First-principles data

At the HSE06 ΔSCF on r2SCAN+rVV10 geometries level, a C atom (in a molecule with no bond to the surface; bonded to 3 H and C; one of 2 alike) of intact adsorbed SiMe3(NEt2) on α-cristobalite SiO2(101) slab with single (Q3) silanols at a coverage of 4.9 nm⁻² (adsorption density 0.61 nm⁻²) (remark: not checked against measurements) shows a core-level C 1s binding-energy shift (relative to C bonded to 3 H and C in gaseous SiMe3(NEt2)) of -0.03 eV. According to DLPNO-CCSD(T)/CBS//B3LYP-D4 plus ωB97M-V/SMD solvation, the cleavage of the Si–H bond in Si(SiH3)3-H (Si cluster model) by aqueous HF2⁻ (1 further explicit water, etchant at 1 mol/L, associative path) (remark: this method missed its lab check; rough, as its top isn't a saddle; with so few waters the barrier may be far off) has an activation free energy at 25 °C (largest rise from the reactants or any earlier minimum) of 102.3 kJ/mol and a log10(k_Eyring/s⁻¹) per bond at 25 °C with 1 mol/L etchant of -5.1. At the r2SCAN with half a core hole level, the O atom (of those within 4 Å) whose 1s level changes most at an O vacancy (charge +2) in amorphous Ga-Zn oxide (Ga:Zn = 5:1) (remark: such values missed their lab check; a learned potential made the glass; some sites include a lasting rearrangement of the glass) shows a centroid of the O K-edge X-ray absorption spectrum between 528 and 548 eV, broadened by 1 eV, aligned to the experimental peak of ZnO and averaged over the 20 sites where O is coordinated by 3 Ga of 539.08 eV, a mean O K-edge absorption centroid energy of the 5 O atoms bonded to 3 Ga and 1 Zn (window 528–548 eV, broadening 1 eV, energy scale calibrated to the measured peak of ZnO) of 539.09 eV, a chemical shift of the O K-edge NEXAFS onset from the same atom's defect-free value, mean across 35 sites of -0.01 eV, an O K-edge absorption onset shift relative to the same atom without the defect, minimum over 35 sites of -1.02 eV, a displacement of the oxygen K-edge absorption threshold energy from the same atom's defect-free value, maximum over 35 sites of 0.85 eV and a SD (1σ) of the shift in O K-edge XANES onset energy over 35 sites of 0.50 eV. At the TASK on r2SCAN geometries level, MgZnO2 (Pmc21) with Mo on 3.12% of the Mg sites (6.6×10²⁰ cm⁻³) (ordered alloy, periodic array of neutral dopants, at the undoped r2SCAN lattice, site symmetry 1, no spin-orbit coupling) (remark: not checked against measurements; another form is close in energy, and other methods may prefer it; dopant states pin the Fermi level, so the carrier count is an estimate) shows a computed mean energy of the lowest majority-spin impurity band in the gap above the valence band edge of 2.17 eV, a computed bottom of the lowest majority-spin dopant-induced band in the gap, with respect to the VBM of 2.17 eV, a computed maximum energy of the lowest majority-spin defect band in the gap above the valence band edge of 2.18 eV, an electron filling of the lowest-lying majority-spin impurity band within the bandgap of 100 %, a Mo-projected weight of the lowest spin-majority gap impurity band of 78 % and a share on Mo's neighbours of the lowest majority-spin impurity band in the gap of 15 %. At the binary-encounter-Bethe (BEB) theory on G0W0 levels//ωB97X-D3(BJ) level, gaseous Ga(tBu) (name: (tert-butyl)gallium) (remark: not checked against measurements) shows a total ionization cross section at an incident electron energy of 8 eV of 0.213 Å², a total ionization cross section at an incident electron energy of 10 eV of 0.805 Å², a total ionization cross section at an incident electron energy of 12 eV of 1.41 Å², a total ionization cross section at an incident electron energy of 15 eV of 3.18 Å², a total ionization cross section at an incident electron energy of 20 eV of 6.79 Å² and a total ionization cross section at an incident electron energy of 30 eV of 11.6 Å². According to ωB97X-D3(BJ), the saddle point of the gas-phase ScCl3 + CH3C(O)OH → Sc(CH3C(O)O)Cl2 + HCl protolysis step (on the singlet potential energy surface) has a length of the breaking Sc–Cl bond of 2.56 Å, a Mayer bond order for the Sc-Cl bond being cleaved of 0.49, a length of the breaking H–O bond of 1.46 Å, a Mayer bond order for the H-O bond being cleaved of 0.16, a forming Sc–O bond length of 2.07 Å and a Mayer bond order of the forming Sc-O bond of 0.84. At the DD-r2SCAN level, the Zn–Ag complex (Zn(i)–Ag(Zn)) in zincite (ZnO) (ground-state structure at each charge state q) (remark: not checked against measurements) shows a V_rel (q = +1, EF = VBM) of 18.2 Å³, a relaxation volume ΔV_rel of the +1 charge state, Fermi energy at the conduction band edge of 20.7 Å³, a dE_f/dε_∥ ((001) biaxial strain, tension positive, charge state +1, EF = E_VBM) of -152 meV/%, a dE_f/dε for uniaxial stress ∥ [100] (ε > 0 in tension, q = +1, EF = E_VBM, min. over orientations) of -43 meV/% and a maximum strain derivative of the defect formation energy over orientations, uniaxial tension along [100], charge state +1, Fermi level at the VBM of -38 meV/%. At the r²SCAN level, the H–Cl complex (H(i)–Cl(Se)) in cubic ZnSe (charge 0, atom: Zn with 1 H at 1.69 Å, 3 Se at 2.44 to 2.63 Å and 1 Cl at 2.94 Å, 1.7 Å from the defect) shows a Zn Bader charge q (ground state) of 0.85 e and a change in Zn Bader charge relative to the perfect crystal of 0.05 e. According to rev-vdW-DF2, an ordered monolayer of the phosphonic acid C4H11O3P (R-PO(OH)2 → RPO3H* + ½ H2, R = butyl) on clean ZrN(100) surface (1-molecule cell, 3.18 molecules/nm²) (remark: this kind of calculation missed its lab check; such tilts were far too large) has a chain tilt angle from the surface normal of 68 °. At the r2SCAN+rVV10//rev-vdW-DF2 level, the reaction MoHCp(CO)3* → MoH(CO)3* + (Cp)* on Mo(110) precovered with 11.4 O per nm² (periodic surface cell of 1.75 square nanometres) (remark: the same calculation in rev-vdW-DF2 missed its lab check on clean surfaces' barriers; the layer has a lower arrangement that the search missed; the barrier may be far too high, as the path may not begin at the reactant's lowest pose; the layer rearranges into a higher form than its reference, and a lower one may exist; DFT didn't follow the whole path; the clean surface's value is doubtful) shows a transition-state destabilisation relative to the clean surface, both energies referenced to the gas (positive = less stable) of 4.42 eV. According to rev-vdW-DF2 on r2SCAN+rVV10 geometries, the reaction Te-O + HF → Te-F + H-O of one molecule with one Te-O bond in amorphous TeO2 (lowest found in a search over such bonds) (remark: the same calculation in r2SCAN+rVV10 missed its lab check on reaction energies; a learned potential made the glass; the attacked bond doesn't fully break) has a net reaction energy E_rxn (reference: molecule in vacuum and empty glass matrix, negative values favorable) of -0.95 eV. At the HSE06 level, the Ge–C complex (Ge(Zr)–C(O)) in monoclinic ZrO2 [P21/c, no. 14] (charge +1, spin 1/2, on the O site with 4 Zr at a mean 2.21 Å, about C1 symmetry, nucleus: Zr with 7 O at 2.02 to 2.33 Å, 3.24 Å from the atom with the most spin) (remark: this charge is never the stable one) shows an e²qQ/h (⁹¹Zr) of -38.2 MHz, a ηQ of 0.40, a net spin within the atom's Voronoi cell of 0.009 electrons, a net s-electron spin within the atom's projector augmented-wave sphere of 0.002 electrons, a PAW-sphere p spin population of the atom of 0.001 electrons and a Nd↑ − Nd↓ in the atom's PAW sphere of 0.006 electrons. According to rev-vdW-DF2, an ordered monolayer of the aminosilane C10H17NSi (O-H* + R-SiMe2(NMe2) → O-SiMe2R* + HNMe2, R = phenyl) on Si(111), with one OH on each top Si atom (2-molecule cell, 3.13 molecules/nm²) (remark: this kind of calculation missed its lab check; includes a rearrangement of the surface) has a molecular layer thickness, taken as the vertical distance from the uncoated surface's top atom to the layer's top atom, H not counted of 5.3 Å. According to PBEsol on HSE06 geometries, the Ti–O complex (Ti(Al)–O(N)) in wurtzite AlN [P63mc, no. 186] (charge +1, spin 1/2, about Cs symmetry, nucleus: Ti with 3 N at 1.94 to 2.07 Å and 1 O at 2.10 Å, part of the defect and with the most spin) has a net spin within the atom's Voronoi cell of 0.820 electrons. At the r²SCAN level, a free-standing [001] nanowire (d = 0.61 nm) of PdSi [Pnma, no. 62] (wire stoichiometry Pd6Si6, 12-atom 1D unit cell, axial current, 300 K, resolved by projection on spheres around the atoms) shows a ballistic conductance projected onto the under-coordinated atoms, normalised to the total of 97.0 %. At the r2SCAN+rVV10 level, a 6-layer stack of WSe2 in AbA BcB CaC AbA CaC AbA stacking (stacking order: bottom → top, anions: uppercase) (remark: not checked against measurements) shows a contribution of layer 6 from the bottom to the valence band maximum of 5 %, a CBM at 0.56 of Γ→K vs. vacuum (top surface) of -3.882 eV, a share of the CBM partial charge density in layer 1 from the bottom of 20 %, a share of the CBM partial charge density in layer 2 from the bottom of 34 %, a share of the CBM partial charge density in layer 3 from the bottom of 25 % and a share of the CBM partial charge density in layer 4 from the bottom of 12 %.